crystal, symmetry, method, result
TlSe-type InGaSe2, I4/mcm, r²SCAN+rVV10, zz component of the In electric-field-gradient tensor in its principal axis system -22.3 ×10²¹ V/m²; asymmetry parameter of the electric field gradient at In 0.00; magnitude of CQ(In) 417 MHz; position of the highest-frequency peak in the indium NQR spectrum 69.5 MHz; zz component of the Ga electric-field-gradient tensor in its principal axis system -0.27 ×10²¹ V/m²; asymmetry parameter of the electric field gradient at Ga 0.00
Y2Ti4Zn3N3 (yttrium titanium zinc nitride), C2/c, r²SCAN, zz component of the Y electric-field-gradient tensor in its principal axis system 5.35 ×10²¹ V/m²; asymmetry parameter of the electric field gradient at Y 0.20
Cu-Au compound CuAu, C2/m, r²SCAN, zz component of the Cu electric-field-gradient tensor in its principal axis system 0.79 ×10²¹ V/m²; asymmetry parameter of the electric field gradient at Cu 0.56; magnitude of CQ(Cu) 4.20 MHz; position of the highest-frequency peak in the copper NQR spectrum 2.21 MHz
La-Rh-Cu-Sn compound LaRhCuSn2, P4/nmm, r²SCAN, zz component of the Cu electric-field-gradient tensor in its principal axis system -1.03 ×10²¹ V/m²; asymmetry parameter of the electric field gradient at Cu 0.00; magnitude of CQ(Cu) 5.48 MHz; position of the highest-frequency peak in the copper NQR spectrum 2.74 MHz
CaSc2Se3, Immm, r²SCAN, zz component of the Ca electric-field-gradient tensor in its principal axis system -1.02 ×10²¹ V/m²; asymmetry parameter of the electric field gradient at Ca 0.25; magnitude of CQ(Ca) 1.00 MHz; position of the highest-frequency peak in the calcium NQR spectrum 0.214 MHz; zz component of the Sc electric-field-gradient tensor in its principal axis system 1.21 ×10²¹ V/m²; asymmetry parameter of the electric field gradient at Sc 0.19
Lu2CH2, P-3m1, r²SCAN, zz component of the H electric-field-gradient tensor in its principal axis system 0.08 ×10²¹ V/m²; asymmetry parameter of the electric field gradient at H 0.00; magnitude of CQ(H) 0.0057 MHz; position of the highest-frequency peak in the hydrogen NQR spectrum 0.0043 MHz
C6H10Cl4N2Pt, P2_1/c, r²SCAN+rVV10, zz component of the N electric-field-gradient tensor in its principal axis system -1.44 ×10²¹ V/m²; asymmetry parameter of the electric field gradient at N 0.33; magnitude of CQ(N) 0.710 MHz; position of the highest-frequency peak in the nitrogen NQR spectrum 0.591 MHz
Ti2Ni2In, P42/mnm, r²SCAN, zz component of the Ni electric-field-gradient tensor in its principal axis system -2.92 ×10²¹ V/m²; asymmetry parameter of the electric field gradient at Ni 0.39; magnitude of CQ(Ni) 11.5 MHz; position of the highest-frequency peak in the nickel NQR spectrum 5.87 MHz; zz component of the In electric-field-gradient tensor in its principal axis system 12.1 ×10²¹ V/m²; asymmetry parameter of the electric field gradient at In 0.00
Ag2BaSeSnTe3, P1, r²SCAN+rVV10, zz component of the Ba electric-field-gradient tensor in its principal axis system 2.21 ×10²¹ V/m²; asymmetry parameter of the electric field gradient at Ba 0.80; magnitude of CQ(Ba) 12.6 MHz; position of the highest-frequency peak in the barium NQR spectrum 6.95 MHz; zz component of the Sn electric-field-gradient tensor in its principal axis system 2.10 ×10²¹ V/m²; asymmetry parameter of the electric field gradient at Sn 0.69
GdAu2, I4/mmm, r²SCAN, zz component of the Gd electric-field-gradient tensor in its principal axis system -2.14 ×10²¹ V/m²; asymmetry parameter of the electric field gradient at Gd 0.18; magnitude of CQ(Gd) 65.6 MHz; position of the highest-frequency peak in the gadolinium NQR spectrum 33.0 MHz
Cr-Fe-Co compound CrFeCo14, P4/mmm, r²SCAN, zz component of the Cr electric-field-gradient tensor in its principal axis system -0.18 ×10²¹ V/m²; asymmetry parameter of the electric field gradient at Cr 0.00; magnitude of CQ(Cr) 0.651 MHz; position of the highest-frequency peak in the chromium NQR spectrum 0.326 MHz; zz component of the Fe electric-field-gradient tensor in its principal axis system 0.09 ×10²¹ V/m²; asymmetry parameter of the electric field gradient at Fe 0.00
AsFeS, Pmn2_1, r²SCAN, zz component of the Fe electric-field-gradient tensor in its principal axis system -8.72 ×10²¹ V/m²; asymmetry parameter of the electric field gradient at Fe 0.56; zz component of the As electric-field-gradient tensor in its principal axis system 22.6 ×10²¹ V/m²; asymmetry parameter of the electric field gradient at As 0.81; magnitude of CQ(As) 170 MHz; position of the highest-frequency peak in the arsenic NQR spectrum 93.7 MHz
Ba2MgFe2B2P4O18, P1, r²SCAN+U, zz component of the Mg electric-field-gradient tensor in its principal axis system -2.26 ×10²¹ V/m²; asymmetry parameter of the electric field gradient at Mg 0.54; magnitude of CQ(Mg) 10.9 MHz; position of the highest-frequency peak in the magnesium NQR spectrum 3.11 MHz
BrGa3I2, Cmcm, r²SCAN+rVV10, zz component of the I electric-field-gradient tensor in its principal axis system 29.3 ×10²¹ V/m²; asymmetry parameter of the electric field gradient at I 0.03; magnitude of CQ(I) 487 MHz; position of the highest-frequency peak in the iodine NQR spectrum 146 MHz; zz component of the Br electric-field-gradient tensor in its principal axis system -28.0 ×10²¹ V/m²; asymmetry parameter of the electric field gradient at Br 0.02
AlCl4I3, Pmn2_1, r²SCAN+rVV10, zz component of the Al electric-field-gradient tensor in its principal axis system 2.92 ×10²¹ V/m²; asymmetry parameter of the electric field gradient at Al 0.27; magnitude of CQ(Al) 10.4 MHz; position of the highest-frequency peak in the aluminum NQR spectrum 3.06 MHz
Ca-Ag-Zn compound Ca2AgZn3, Cm, r²SCAN, zz component of the Ag electric-field-gradient tensor in its principal axis system 5.11 ×10²¹ V/m²; asymmetry parameter of the electric field gradient at Ag 0.05
Ba-Sr-In compound BaSrIn4, P-6m2, r²SCAN, zz component of the Ba electric-field-gradient tensor in its principal axis system 2.32 ×10²¹ V/m²; asymmetry parameter of the electric field gradient at Ba 0.00; magnitude of CQ(Ba) 13.2 MHz; position of the highest-frequency peak in the barium NQR spectrum 6.62 MHz; zz component of the Sr electric-field-gradient tensor in its principal axis system 0.59 ×10²¹ V/m²; asymmetry parameter of the electric field gradient at Sr 0.00
Ba-Sr-Zn compound BaSr2Zn2, C2/c, r²SCAN, zz component of the Ba electric-field-gradient tensor in its principal axis system -10.3 ×10²¹ V/m²; asymmetry parameter of the electric field gradient at Ba 0.67; magnitude of CQ(Ba) 58.6 MHz; position of the highest-frequency peak in the barium NQR spectrum 31.4 MHz; zz component of the Sr electric-field-gradient tensor in its principal axis system 2.72 ×10²¹ V/m²; asymmetry parameter of the electric field gradient at Sr 0.70
Cs4SrCl6, R-3c, r²SCAN+rVV10, zz component of the Sr electric-field-gradient tensor in its principal axis system -0.116 ×10²¹ V/m²; asymmetry parameter of the electric field gradient at Sr 0.00; magnitude of CQ(Sr) 0.854 MHz; position of the highest-frequency peak in the strontium NQR spectrum 0.142 MHz; zz component of the Cl electric-field-gradient tensor in its principal axis system 1.17 ×10²¹ V/m²; asymmetry parameter of the electric field gradient at Cl 0.91
Ba8NiAgAu2, P2/m, r²SCAN, zz component of the Ni electric-field-gradient tensor in its principal axis system -0.76 ×10²¹ V/m²; asymmetry parameter of the electric field gradient at Ni 0.07; magnitude of CQ(Ni) 2.99 MHz; position of the highest-frequency peak in the nickel NQR spectrum 1.50 MHz; zz component of the Ag electric-field-gradient tensor in its principal axis system 2.22 ×10²¹ V/m²; asymmetry parameter of the electric field gradient at Ag 0.27
CaMg5Ni2, Immm, r²SCAN, zz component of the Ca electric-field-gradient tensor in its principal axis system 2.78 ×10²¹ V/m²; asymmetry parameter of the electric field gradient at Ca 0.07; magnitude of CQ(Ca) 2.74 MHz; position of the highest-frequency peak in the calcium NQR spectrum 0.587 MHz; zz component of the Ni electric-field-gradient tensor in its principal axis system 0.53 ×10²¹ V/m²; asymmetry parameter of the electric field gradient at Ni 0.30
β-MnO5Te2, -, r²SCAN+U, zz component of the Mn electric-field-gradient tensor in its principal axis system -1.62 ×10²¹ V/m²; asymmetry parameter of the electric field gradient at Mn 0.18; magnitude of CQ(Mn) 12.9 MHz; position of the highest-frequency peak in the manganese NQR spectrum 3.85 MHz; zz component of the Te electric-field-gradient tensor in its principal axis system -48.3 ×10²¹ V/m²; asymmetry parameter of the electric field gradient at Te 0.54
Pd-Cu-Zn compound PdCu3Zn6, P2_1/m, r²SCAN, zz component of the Pd electric-field-gradient tensor in its principal axis system 2.07 ×10²¹ V/m²; asymmetry parameter of the electric field gradient at Pd 0.51; magnitude of CQ(Pd) 33.0 MHz; position of the highest-frequency peak in the palladium NQR spectrum 9.47 MHz
KYMo2O8 (potassium yttrium molybdenum oxide), Pbcn, r²SCAN, zz component of the K electric-field-gradient tensor in its principal axis system 1.37 ×10²¹ V/m²; asymmetry parameter of the electric field gradient at K 0.54; magnitude of CQ(K) 2.00 MHz; position of the highest-frequency peak in the potassium NQR spectrum 1.04 MHz; zz component of the Y electric-field-gradient tensor in its principal axis system -5.69 ×10²¹ V/m²; asymmetry parameter of the electric field gradient at Y 0.62